DFT results

| Formula | Symmetry | Method | Result |
|---|---|---|---|
| orthorhombic Rh5W | Amm2 | r2SCAN meta-GGA | states at Fermi level with spin-orbit coupling 0.95 per eV per atom; cohesive energy with spin-orbit coupling 5.78 eV/atom |
| monoclinic LaCa2BaTe4 | P2/m | r2SCAN+rVV10 | states at Fermi level with spin-orbit coupling 0.32 per eV per atom |
| Ta4InC2As | P-6m2 | r2SCAN meta-GGA | states at Fermi level with spin-orbit coupling 0.39 per eV per atom |
| monoclinic Bi5Ba5Sb2 | C2/m | r2SCAN+rVV10 | states at Fermi level with spin-orbit coupling 0.36 per eV per atom |
| orthorhombic MoW2Ta | Immm | r2SCAN meta-GGA | states at Fermi level with spin-orbit coupling 0.38 per eV per atom |
| Y2MnPt3Si4 | P-4m2 | r2SCAN meta-GGA | states at Fermi level with spin-orbit coupling 0.27 per eV per atom; cohesive energy with spin-orbit coupling 5.61 eV/atom |
| Ba2Ag2Sn | C2/c | r2SCAN meta-GGA | states at Fermi level with spin-orbit coupling 0.10 per eV per atom |
| monoclinic Os3UK2O12 | C2 | r2SCAN meta-GGA | states at Fermi level with spin-orbit coupling 0.33 per eV per atom |